First-principles data

Fe2CoPd (P4/mmm, no. 123), uniaxial [001] strain of -1.2% by SevenNet-l3i5 (machine-learned potential) (remark: doubtful: it relaxed to a cell whose proportions differ from the given one's by over 8%) => V/N 12.7 Å^3/atom
PtCuAl3 (P3m1), -1% biaxial strain in the (0001) plane by EAM (force field) (remark: doubtful: it relaxed to a cell whose proportions differ from the given one's by over 8%) => V/N 15.6 Å^3/atom